First-principles data

crystal & space group & system & functional & remark & result \\
\hline
adsorbate-free Ru(0001) & - & C atom (in C12H10Mo; bonded to H, 2 C and Mo, and to Ru of the surface) of reacted Mo(C6H6)2 (split into C12H10Mo (on Ru) and 2 × H (on Ru)), coverage 0.99 per nm² & r²SCAN+rVV10 & other products may be lower & bond length C-H 1.10 Å; shortest bond length C-C 1.43 Å; longest bond length C-C 1.47 Å; bond length C-Mo 2.42 Å; bond length C-Ru (to the surface) 2.50 Å; height above the adsorbate-free surface's top heavy atom 2.4 Å \\
vanadium–mercury neutral-atom pair in isolation & - & lowest electronic state found, relative to the separate atoms & scalar-relativistic r²SCAN & not checked against measurements; r2SCAN's free V atom has a configuration that isn't the lowest in CCSD(T) & interaction energy (1 Å apart) 170.7 eV; interaction energy (1.1 Å apart) 110.7 eV; interaction energy (1.2 Å apart) 73.15 eV; interaction energy (1.3 Å apart) 48.97 eV; interaction energy (1.4 Å apart) 32.90 eV; interaction energy (1.5 Å apart) 22.09 eV \\
the reaction TiF* → Ti* + F* on Al-terminated Al3Ti(110) & - & - & harmonic transition-state theory on rev-vdW-DF2 & this method missed its lab check on barriers & log10 of the forward rate constant in s⁻¹ (200 °C) 1.2; log10 of the forward rate constant in s⁻¹ (300 °C) 3.1; log10 of the forward rate constant in s⁻¹ (400 °C) 4.5; log10 of the backward rate constant in s⁻¹ (300 °C, per site at unit coverages) 11.1 \\
the reaction SiBr2I2* → SiBr2I* + I* on Si-terminated tetragonal MoSi2(112) & - & - & harmonic transition-state theory on rev-vdW-DF2 & this method missed its lab check on barriers & log10 of the backward rate constant in s⁻¹ (300 °C, per site at unit coverages) 3.9; log10 of the reaction probability per collision from the gas (300 °C) 0.0 \\
amorphous InGaZnO_x (In/Ga/Zn molar ratio 3/1/1) & - & In atom (bonded to 5 O at 2.07 to 2.22 Å) (the lower in coupling of 2 such), defect-free, quenched sample 2 & r²SCAN with semicore states & such values missed their lab check, which had only other elements; a learned potential made the glass & quadrupole coupling C_Q of ¹¹⁵In 185 MHz \\
alpha-Al2O3 & R-3c & C on Al's site, charge -1, atom: C with 3 O at 1.50 Å and 1 Al at 2.10 Å, part of the defect & r²SCAN ΔSCF & such values missed their lab check & initial-state part of the C 1s shift (relative to C on Al's site at charge +1) -4.63 eV \\
a-In-Ga-O (cation ratio In:Ga = 1:1) & - & O atom (bonded to 3 In and 1 Ga; 3.93 Å from the defect) at an O vacancy holding one H (charge -1; as H on metal; the missing O was bonded to 1 In and 2 Ga; nearest metals Ga at 1.9 Å, Ga at 2.0 Å, In at 2.2 Å, In at 3.1 Å and Ga at 3.2 Å) & r2SCAN & not checked against measurements; a learned potential made the glass; it may ionize in a larger cell; metals trap two of the electrons, and in HSE06 such forms are almost never as stable as charge +1; without the cell's charged background, about 0.2 eV higher per unit of positive charge; with the core hole its sign may differ & initial-state O 1s binding-energy shift (relative to its element's mean in the defect-free film) 0.16 eV; initial-state O 1s binding-energy shift (relative to the same atom without the defect) -0.01 eV \\
hydroxylated α-quartz SiO$_{2}$(0001) with 9.7 geminal silanols per nm² & - & etch step (*O)2Si(OH)2 + H2O(g) → (*O)Si(OH)3 + *OH (H2O breaking the Si-O back bond), 1.44 nm² cell & r²SCAN+rVV10 & - & Bader charge of the reacting Si atom at the transition state 3.33 e; Bader charge of the reacting H atom at the transition state 0.66 e \\
MoHO$_{2}$F* + H* -> MoO$_{2}$F* + H$_{2}$* on Mo (110) & - & - & r²SCAN+rVV10//rev-vdW-DF2 & this method puts whole depositions too far uphill & reaction energy (each species adsorbed separately) 0.92 eV \\
a-Si$_{3}$N$_{4}$ surface bearing 4.3 NH$_{2}$ groups and 4.3 NH groups per nm² & - & reaction Ru(dmbd)(CO)3 → Ru(dmbd)(CO)2* + CO (Ru(dmbd)(CO)3 = tricarbonyl(2,3-dimethylbutadiene)ruthenium) at a full inhibitor layer of butanal (bound by butanal → C4H8O*; 0.9 per nm²), 1.16 nm² cell & ωB97M-V//r²SCAN+rVV10 & not checked against measurements; a spectator ligand has slipped on or left its metal; its edge-sharing tetrahedra may be unusually reactive; one patch of a glass that a learned potential made; the slab has a lower form & reaction energy (from the separated reactants to the separated products) 1.15 eV \\
Si–O bond cleavage in Si(OH)$_{2}$F-OSi(OH)$_{3}$ (a cluster model of SiO$_{2}$) by OH⁻ in aqueous solution & - & 3 further explicit waters, etchant at 1 mol/L, associative path & LC-ωPBE-D3(BJ)/SMD//B3LYP-D4 & this method missed its lab check; the change with temperature is unreliable & log10 of the Eyring rate per bond in s⁻¹ (80 °C, 1 mol/L of etchant) 6.3 \\
gas-phase reaction GeF4(OMe2) → GeF4 + Me2O & - & - & a collision-limit estimate on PBE0-D3(BJ) & not checked against measurements; at the collision or kT/h limit & log10 of an upper bound on the high-pressure rate constant in s⁻¹ (200 °C) 13.0 \\
low-density amorphous structure of InGaZnO$_{4}$ at 5.53 grams per cubic centimetre & - & O atom (bonded to 2 In and 1 Zn; to 3 In and 1 Zn without the defect; 3.65 Å from the defect) at interstitial H (charge +1; as a hydroxyl; nearest metals In at 2.5 Å, Zn at 2.6 Å, In at 2.6 Å, Zn at 2.7 Å and Ga at 2.9 Å) & LAK on r²SCAN geometries & such values missed their lab check; a learned potential made the glass; includes a lasting rearrangement of the glass & quadrupole coupling C_Q of ¹⁷O 5.11 MHz \\
transition state of the gas-phase ligand exchange Ni(CH2CHCH2)Cp + SiH3N(CH3)2 → Ni(N(CH3)2)Cp + SiH3CH2CHCH2 & - & singlet path & ωB97X-D3(BJ) & spin-contaminated & Ni-C distance (breaking bond) 2.65 Å; Ni-C Mayer bond order (breaking bond) 0.10; Si-N distance (breaking bond) 2.51 Å; Si-N Mayer bond order (breaking bond) 0.18; Ni-N distance (forming bond) 1.83 Å; Ni-N Mayer bond order (forming bond) 0.77 \\
2×1 reconstruction of the clean Ge(001) surface & - & reaction PH3(g) → PH2* + H* (dissociative adsorption; PH2 goes to the Ga atom and H to the Ge atom) at the two atoms of one dimer (bare Ge and bare Ga), 2.56 nm² cell & r²SCAN+rVV10 & the adsorbed state is at another site & zero-point correction to the activation barrier (from the adsorbed state) -0.13 eV; zero-point correction to the adsorption energy before reaction 0.08 eV \\
aqueous half-reaction [MoO2Cl2(OH)(H2O)]⁻ + e⁻ ⇌ [MoO2Cl2(OH)]²⁻ + H2O & - & - & ωB97M-V/SMD//B3LYP-D4 with 12 explicit outer waters & the method's mean absolute error on like measurements is 0.19 V & standard reduction potential vs SHE 0.00 V \\